Calculated properties

LAK on r2SCAN geometries gives an O atom (bonded to 1 In and 2 Ga; 2.58 Å from the defect) at interstitial H (charge +1; as a hydroxyl; nearest metals Ga at 2.4 Å, Ga at 2.7 Å, Zn at 2.7 Å, Ga at 2.8 Å and Ga at 3.2 Å) in InGaZnO₄ (amorphous) (remark: such values missed their lab check; a learned potential made the glass; includes a lasting rearrangement of the glass) an oxygen-17 quadrupolar coupling C_Q of 4.45 MHz.